Relaxed structures from a DFT study of Cl on C's site next to Si on C's site in SiC (P63mc); 4H polytype, on the C site with 4 Si at 1.88 to 1.90 Å and the C site with 4 Si at 1.89 Å

They can include metastable forms, forms that only their symmetry keeps from distorting, and reference structures, such as a clean host or a free molecule. Many lattices were held, and may come from another functional. Learned potentials proposed many of the starting structures, and made any amorphous part.

A supercell with the defect (78 C, 1 Cl and 81 Si atoms, charge +1), relaxed in r2SCAN:
160
Lattice="-6.1558 10.6622 0 7.6948 -2.6655 -10.0772 -12.3116 -5.3311 0" pbc="T T T"
Si -1.544 -2.668 -10.071
Si 1.528 -2.631 -10.072
Si 0.026 -0.025 -10.071
Si 1.595 2.655 -10.069
Si 0.018 5.342 -10.062
Si -0.024 -5.315 -10.041
Si -6.203 -0.008 -10.017
Si -3.074 -0.028 -10.04
Si -7.722 2.625 -10.016
Si -3.068 5.676 -9.952
Si -1.228 2.499 -9.947
Si -5.239 2.308 -9.818
C -6.154 -5.325 -8.197
C -3.067 -5.323 -8.208
C -7.711 -2.671 -8.206
C -4.602 -2.657 -8.208
C -1.532 -2.66 -8.186
C 1.536 -2.66 -8.185
C 4.614 -2.665 -8.203
C -9.242 -0.004 -8.186
C -3.067 0.001 -8.17
C 0.004 -0.003 -8.184
C 3.065 0.001 -8.206
C -10.789 2.652 -8.206
C -1.511 2.659 -8.158
C 1.549 2.662 -8.182
C -6.153 5.339 -8.171
C 0 5.332 -8.185
C -3.072 5.356 -8.162
C -6.176 -0.058 -8.142
C -7.754 2.674 -8.141
C -4.586 2.682 -8.129
Si -4.593 -6.235 -7.611
Si -3.076 -3.552 -7.582
Si -6.155 -3.521 -7.61
Si -4.624 -0.89 -7.558
Si 1.538 -0.887 -7.551
Si 4.596 -0.89 -7.598
Si -6.192 1.756 -7.614
Si 3.085 1.77 -7.558
Si -7.702 4.438 -7.558
Si -0.004 7.116 -7.559
Si -0.004 -3.548 -7.547
Si -7.709 -0.906 -7.543
Si -1.535 -0.892 -7.547
Si -9.258 1.773 -7.542
Si -3.079 1.776 -7.545
Si 0.036 1.76 -7.522
Si -4.62 4.442 -7.547
Si 1.544 4.441 -7.549
Si -1.524 4.451 -7.544
Si -3.08 7.145 -7.528
C -7.733 -6.238 -5.726
C -9.235 -3.556 -5.662
C -3.075 -3.55 -5.678
C -6.154 -3.503 -5.732
C -10.778 -0.891 -5.658
C -7.71 -0.888 -5.656
C -4.611 -0.864 -5.67
C -1.538 -0.888 -5.657
C 1.533 -0.887 -5.661
C -12.317 1.779 -5.664
C -9.244 1.769 -5.655
C -6.168 1.772 -5.675
C -3.071 1.783 -5.661
C -10.732 4.421 -5.733
C -7.672 4.439 -5.67
C -4.612 4.445 -5.664
C -1.539 4.445 -5.664
C -6.156 7.111 -5.659
C -3.082 7.111 -5.652
C 0.004 1.775 -5.646
Si -6.152 -5.326 -5.317
Si -4.611 -2.629 -5.105
Si -6.166 0.01 -5.053
Si -7.692 2.655 -5.052
Si -4.629 2.658 -5.055
Si -9.202 5.321 -5.105
Si -10.769 -2.664 -5.026
Si -7.702 -2.657 -5.048
Si -1.533 -2.662 -5.044
Si -12.311 0.002 -5.033
Si -9.239 -0.002 -5.035
Si -3.072 0.014 -5.042
Si -0.003 -0.002 -5.029
Si 3.069 0.003 -5.038
Si -10.771 2.657 -5.049
Si -1.539 2.67 -5.034
Si -6.142 5.332 -5.044
Si -3.08 5.327 -5.036
Si -4.621 8.001 -5.034
Si -1.54 7.993 -5.035
C -7.728 -2.6 -3.154
C -4.568 -2.558 -3.186
C -9.23 0.001 -3.151
C -6.156 0.003 -3.155
C -3.07 0.035 -3.153
C -10.731 2.605 -3.154
C -7.689 2.666 -3.154
C -4.62 2.659 -3.161
C -1.536 2.675 -3.152
C -9.115 5.32 -3.185
C -6.118 5.327 -3.156
C -3.084 5.304 -3.156
C -4.621 7.993 -3.156
C -9.313 -5.335 -3.148
C -10.777 -2.664 -3.141
C -12.31 -0.002 -3.147
C -0.029 -0.001 -3.148
C -13.892 2.598 -3.147
Si -12.367 5.299 -3.149
C -7.687 8 -3.146
Si -10.547 6.349 -2.829
Si -10.823 -4.447 -2.506
Si -12.313 -1.774 -2.518
Si -6.167 -1.759 -2.53
Si -9.251 -1.742 -2.517
Si -3.036 -1.714 -2.536
Si -13.874 0.844 -2.509
Si -10.749 0.856 -2.519
Si -7.694 0.889 -2.529
Si -4.622 0.895 -2.53
Si -1.541 0.909 -2.523
Si -15.404 3.545 -2.507
Si -9.222 3.535 -2.529
Si -6.146 3.55 -2.53
Si -3.084 3.542 -2.525
Si -7.617 6.223 -2.533
Si -4.596 6.216 -2.524
Si -6.148 8.889 -2.519
Si -7.93 -4.303 -2.423
Si -12.306 3.28 -2.422
C -10.797 -4.451 -0.617
C -12.308 -1.773 -0.629
C -9.234 -1.766 -0.623
C -6.167 -1.762 -0.624
C -13.863 0.869 -0.621
C -10.76 0.884 -0.625
C -7.699 0.885 -0.629
C -4.621 0.891 -0.631
C -1.536 0.904 -0.631
C -12.31 3.435 -0.575
C -15.426 3.532 -0.632
C -9.225 3.537 -0.623
C -3.082 3.545 -0.631
C -6.153 3.551 -0.632
Cl -10.753 6.226 -0.581
C -7.648 6.224 -0.627
C -4.604 6.216 -0.632
C -13.952 6.281 -0.579
C -9.208 8.916 -0.634
C -6.162 8.882 -0.628
Si -13.845 -2.653 -0.009
Si -10.773 -2.671 -0.012
Si -12.312 0.005 -0.013
Si -3.061 0.047 -0.005
Si -0.008 -0.002 -0.006
Si -4.615 2.668 -0.01
Si -3.076 5.321 -0.008
Si -4.626 7.988 0.001
